{"compound": "bare amorphous Al2O3", "system": "inhibitor layer of (dimethylamino)trimethylsilane (bound by SiMe3(NMe2) → SiC4H12N* + CH3*), 1.11 nm² cell", "method": "HSE06-D3(BJ)//r2SCAN+rVV10", "remark": "r2SCAN+rVV10 missed its lab check on layers' densities and losses; one more molecule would fit; one patch of a glass that a learned potential made", "saturation coverage (until sites run out or further molecules gain over 0.6 eV less than the first) [molecules per nm²]": 0.9}
{"compound": "bare cubic TaN(100), distorted", "system": "inhibitor layer of 3-hexyne (bound by hexyne → C6H9* + ½ H2), 1.54 nm² cell", "method": "rev-vdW-DF2//r2SCAN+rVV10", "remark": "r2SCAN+rVV10 missed its lab check on layers' densities and losses; its electronic state is in doubt", "saturation coverage (until sites run out or further molecules gain over 1.5 eV less than the first) [molecules per nm²]": 3.2}
{"compound": "clean ruthenium (0001) surface", "system": "inhibitor layer of (tert-butyl)(dimethylamino)dimethylsilane (bound by SiMe2(tBu)(NMe2) → SiC8H20N* + ½ H2), 1.57 nm² cell", "method": "rev-vdW-DF2//r2SCAN+rVV10", "remark": "r2SCAN+rVV10 missed its lab check on layers' densities and losses", "saturation coverage (until sites run out or further molecules gain over 1.1 eV less than the first) [molecules per nm²]": 1.9}
{"compound": "clean copper (111) surface", "system": "inhibitor layer of diethyl disulfide (bound by Et2S2 → 2 C2H5S*), 1.48 nm² cell", "method": "r2SCAN+rVV10", "remark": "this method missed its lab check on layers' densities and losses", "saturation coverage (until sites run out or further molecules gain over 1.3 eV less than the first) [molecules per nm²]": 2.7}